Computed values

compound  symmetry  functional  result
TaCo2Cu  I4/mmm  r2SCAN meta-GGA  nearest-neighbour Co–Cu distance 2.54 Å; nearest-neighbour Ta–Co distance 2.54 Å
Li<sub>4</sub>P<sub>2</sub>O<sub>7</sub>  P2<sub>1</sub>/c, No. 14  r2SCAN meta-GGA  electron mass parallel to the b-axis 0.57 m0; m<sub>e</sub>* (11° from a*) 0.63 m0; m<sub>e</sub>* (11° from [001]) 0.64 m0
WIr  P4/mmm, No. 123  r2SCAN meta-GGA  zz component of the W electric-field-gradient tensor in its principal axis system 6.03 ×10²¹ V/m²; η<sub>Q</sub>(W) 0.00
SrCa<sub>8</sub>Ir<sub>2</sub>  C2/m, No. 12  r2SCAN meta-GGA  calculated E<sub>g</sub> 0.00 eV
VRhIrGa  I-4m2, No. 119  r2SCAN meta-GGA  calculated band gap with SOC 0.00 eV
CuZrTiO<sub>5</sub>  P2<sub>1</sub>2<sub>1</sub>2<sub>1</sub>, No. 19  r2SCAN+U  average copper spin moment with its induced spin polarisation included 1 μ_B
Y<sub>4</sub>SiSe<sub>3</sub>  I4/mmm, No. 139  r2SCAN meta-GGA  elastic shear modulus 50.8 GPa; modulus of elasticity 125 GPa; Poisson's ratio 0.23; mass density 5.30 g/cm^3; modulus of hydrostatic compression 78.6 GPa; universal anisotropy index A^U 0.90
HfZr<sub>3</sub>O<sub>8</sub>  P-1, No. 2  r2SCAN meta-GGA  electron DOS mass m<sub>de</sub> 2.7 m0; effective density of states in the conduction band at room temperature 1.1e+20 cm^-3; CB1–CB2 separation 0.21 eV; effective hole mass 2.5 m0; valence-band density-of-states effective mass 4.0 m0; effective density of states in the valence band at room temperature 2e+20 cm^-3
LiAlCr<sub>4</sub>Te<sub>8</sub>  F-43m, No. 216  r2SCAN+rVV10  effective density of states in the valence band at room temperature 4.5e+19 cm^-3; separation of the two highest valence bands in the VBM spin channel 0.00 eV; energy separation between the spin-up and spin-down valence-band maxima 0.10 eV
Nb4NiSi  I422  r2SCAN meta-GGA  CIE L* 79; colour parameter a* -3; CIELAB b* 2; CIELAB chroma C* 3
Ca2Hf3S8  C2/m  r2SCAN meta-GGA  elastic shear modulus 24.4 GPa; modulus of elasticity 64.5 GPa; Poisson's ratio 0.32; mass density 4.63 g/cm^3; modulus of hydrostatic compression 59.6 GPa; universal anisotropy index A^U 1.0
Tm<sub>3</sub>O<sub>4</sub>Cl  Cmcm, No. 63  r2SCAN shifted to the HSE06 gap  refractive index along the a axis at 589 nm 1.89; refractive index at 589 nm for light polarized along b 1.88; real part of the refractive index for E ∥ c at 589 nm 1.89
BaCa(SeO<sub>4</sub>)<sub>2</sub>  R-3, No. 148  r2SCAN meta-GGA  stiffness matrix element C<sub>15</sub> -2.5 GPa
Na<sub>3</sub>PbIn<sub>3</sub>O<sub>8</sub>  R-3m, No. 166  r2SCAN meta-GGA  r2SCAN band gap without spin-orbit coupling 2.17 eV
Y<sub>3</sub>Pt  Cmcm, No. 63  r2SCAN meta-GGA  calculated E<sub>g</sub> 0.00 eV
Ca<sub>5</sub>Mg  Cmmm, No. 65  r2SCAN meta-GGA  worst-axis ρ<sub>0λ</sub> 20.2 ×10⁻¹⁶ Ω m²
LiCdZn2F8  C2/m  r2SCAN meta-GGA  zz component of the Zn electric-field-gradient tensor in its principal axis system -1.95 ×10²¹ V/m²; η<sub>Q</sub>(Zn) 0.17; size of the Zn NMR quadrupolar coupling C<sub>Q</sub> 5.76 MHz; highest Zn NQR frequency 1.72 MHz
Ca<sub>2</sub>ScHfSb<sub>4</sub>  P2/m, No. 10  r2SCAN+rVV10  mean imaginary dielectric constant ε₂ due to interband transitions at wavelengths of 800 to 2500 nm 15
Ce4O4I3Br  P4mm  r2SCAN+rVV10  magnetic moment per atom 0.33 μB per atom
Cu<sub>10</sub>Mn<sub>2</sub>Sb<sub>4</sub>S<sub>13</sub>  I-42m, No. 121  r2SCAN + spin-orbit coupling  magnetic anisotropy constant K -0.086 MJ/m³; magneto-crystalline anisotropy energy E<sub>MCA</sub> -0.15 meV per magnetic atom
La<sub>4</sub>Y<sub>3</sub>ScS<sub>8</sub>  R-3m, No. 166  r2SCAN meta-GGA  bulk modulus K 91 GPa
NbIrAuZn  P4mm  r2SCAN meta-GGA  plasma frequency 5.46 eV; v<sub>F</sub>,rms 6.40 ×10⁵ m/s; bulk resistivity × electron mean free path 11.2 ×10⁻¹⁶ Ω m²; lowest Drude plasma frequency 4.64 eV; largest intraband plasma frequency 5.83 eV; resistivity–mean free path product along the best axis 9.35 ×10⁻¹⁶ Ω m²
Sb<sub>2</sub>TeS<sub>2</sub>  R3m, No. 160  r2SCAN+rVV10 shifted to the HSE06 gap  refractive index perpendicular to the c axis at 589 nm 6.17; real part of the refractive index for E ∥ c at 589 nm 5.09
Pd<sub>12</sub>Zn<sub>3</sub>As  P4/mmm, No. 123  r2SCAN meta-GGA  average atomic basin volume of palladium from Bader analysis 15.5 Å3; average atomic basin volume of zinc from Bader analysis 11.2 Å3; average atomic basin volume of arsenic from Bader analysis 15.1 Å3